Calculated properties

At the LAK on r2SCAN geometries level, a Ga atom (bonded to 4 O; 3.95 Å from the defect) at an O vacancy (charge +2; the missing O was bonded to 1 In and 2 Ga; nearest metals Ga at 1.7 Å, Ga at 2.3 Å, In at 2.5 Å, Ga at 3.0 Å and Ga at 3.2 Å) in a-InGaO (In:Ga = 1:5) (remark: such values missed their lab check; a learned potential made the glass) shows a ⁷¹Ga quadrupole coupling C_Q (eQV_zz/h) of 9.2 MHz.

At the r2SCAN level, a Ga atom (bonded to 4 O; to 5 O without the defect; 2.29 Å from the defect) at interstitial H (charge -1; as a hydroxyl; nearest metals Ga at 2.3 Å, In at 2.3 Å, In at 2.6 Å, In at 2.9 Å and Ga at 2.9 Å) in amorphous multicomponent oxide with In, Ga and Zn cations in a mole ratio of 3:2:1 (remark: such values missed their lab check; a learned potential made the glass; it may ionize in a larger cell; metals trap two of the electrons, and in HSE06 such forms are almost never as stable as charge +1) shows a ⁷¹Ga quadrupole coupling C_Q (eQV_zz/h) of 16.6 MHz and an EFG tensor asymmetry of 0.79.

According to r2SCAN, a Ga atom (bonded to 4 O; 2.84 Å from the defect) at an O vacancy (charge +2; the missing O was bonded to 2 Ga and 2 Zn; nearest metals Ga at 2.0 Å, Zn at 2.4 Å, Ga at 2.8 Å, Zn at 2.9 Å and Zn at 3.3 Å) in amorphous In-Ga-Zn oxide (In:Ga:Zn = 1:4:1) (remark: such values missed their lab check; a learned potential made the glass) has a ⁷¹Ga quadrupole coupling C_Q (eQV_zz/h) of 27.6 MHz and an EFG tensor asymmetry of 0.32.

According to LAK on r2SCAN geometries, a Ga atom (bonded to 5 O; 3.41 Å from the defect) at an O vacancy (charge +2; the missing O was bonded to 3 Ga; nearest metals Ga at 1.6 Å, Ga at 2.1 Å, Ga at 2.2 Å, Ga at 3.1 Å and Ga at 3.3 Å) in Ga2O3 (amorphous) (remark: such values missed their lab check; a learned potential made the glass; includes a lasting rearrangement of the glass) has a ⁷¹Ga quadrupole coupling C_Q (eQV_zz/h) of 23.6 MHz.

According to LAK on r2SCAN geometries, a Ga atom (bonded to 5 O; 3.92 Å from the defect) at an O vacancy (charge +2; the missing O was bonded to 1 In and 2 Ga; nearest metals Ga at 2.0 Å, Ga at 2.3 Å, In at 2.5 Å, Ga at 2.9 Å and Ga at 3.1 Å) in a-InGaO (In:Ga = 1:2) (remark: such values missed their lab check; a learned potential made the glass) has a ⁷¹Ga quadrupole coupling C_Q (eQV_zz/h) of 23.7 MHz.

At the r2SCAN with semicore states level, a Ga atom (bonded to 4 O at 1.82 to 1.88 Å) in a-GaZnO (Ga:Zn = 2:1) (defect-free quenched configuration #4) (remark: such values missed their lab check; a learned potential made the glass; the sign means little, as η is near 1) shows a ⁷¹Ga quadrupole coupling C_Q (eQV_zz/h) of 14.9 MHz.

According to r2SCAN, a Ga atom (bonded to 5 O; 2.51 Å from the defect) at interstitial H (charge +1; as a hydroxyl; nearest metals Ga at 2.4 Å, Ga at 2.5 Å, Ga at 2.5 Å, Ga at 2.6 Å and In at 3.2 Å) in a-InGaO (In:Ga = 1:1) (remark: such values missed their lab check; a learned potential made the glass) has a ⁷¹Ga quadrupole coupling C_Q (eQV_zz/h) of -27.1 MHz and an EFG tensor asymmetry of 0.42.

According to r2SCAN, a Ga atom (bonded to 4 O; 3.98 Å from the defect) at an O vacancy (charge +2; the missing O was bonded to 4 Zn; nearest metals Zn at 1.9 Å, Zn at 2.1 Å, Zn at 2.4 Å, Zn at 3.0 Å and Zn at 3.3 Å) in a-GaZnO (Ga:Zn = 1:2) (remark: such values missed their lab check; a learned potential made the glass) has a ⁷¹Ga quadrupole coupling C_Q (eQV_zz/h) of -11.3 MHz and an EFG tensor asymmetry of 0.59.